When Tb5Mg24 (I-43m) is calculated with r²SCAN, the mean Bader basin volume V_Bader of Tb is 26.0 Å^3 and the mean Bader basin volume V_Bader of Mg is 21.1 Å^3.

We ran r²SCAN on Sc2Pd2Ga (C2/c) and found that its distance between the nearest palladium and gallium atoms is 2.56 angstrom and its distance between the nearest scandium and palladium atoms is 2.76 angstrom.

When Ca2MnTaO6 (P21/c) is calculated with r2SCAN+U, the absolute local spin moment on Mn including SOC is 3.31 μB.

We ran r²SCAN on KTaV2O8 (Pnma) and found that its stiffness matrix element C44 is 5.2 GPa, its stiffness matrix element C55 is 25.7 GPa and its stiffness matrix element C66 is 28.5 GPa.